First-principles data

HSE06 ΔSCF on r2SCAN+rVV10 geometries run on hydroxylated monoclinic ZrO₂(-111) surface (4.5 bridging OH/nm²), O atom (bonded to C; accepting an H bond from O) of intact adsorbed CoCp(CO)2, at a coverage of 0.75/nm² (remark: its lab check passed, but had no case like this) finished: O 1s core-level binding energy (CLBE, from the surface's pre-adsorption vacuum level, aligned to one measured peak) = 538.67 eV, EB(O 1s) − EB(substrate O 1s) = 4.04 eV
HSE06 ΔSCF on r2SCAN+rVV10 geometries run on (OH + H)/Si(100)-(2×1) (one pair per dimer, all OH on one side of the row), O atom (bonded to C and Ti; one of 4 alike) of intact adsorbed Ti(OMe)4, at a coverage of 0.85/nm² (remark: its lab check passed, but had no case like this; the surface is metastable, as it has a lower form; at best metastable, as a reacted form is lower) finished: O 1s core-level binding energy (CLBE, from the surface's pre-adsorption vacuum level, aligned to one measured peak) = 535.68 eV